Simulation summary

1. zinc-blende ZnS (F-43m), (110) surface, 5.7 Å film: PET-MAD-S 1.6 (machine-learned potential) γ_surf 0.58 J/m^2